Simulation summary

According to DFT (PBEsol), tetragonal ordered InAs0.8Sb0.2 (100) in I-4m2 (6.6 Å film) has a surface energy of 0.5 J/m².

At the DFT (PBEsol) level, InLiO in P4/mmm shows a density of states within about 0.2 eV of the Fermi level of 0.144 states/eV per atom.